Calculated properties

Crystal  System  Functional  Remark  Relative electronic energy of the triplet (quintet = 0) [eV]
gaseous RuI⁻  quintet, anion of: ruthenium monoiodide  B2GP-PLYP-D3(BJ)//ωB97X-D3(BJ)  the triplet is spin-contaminated, so the true gap may differ much  0.34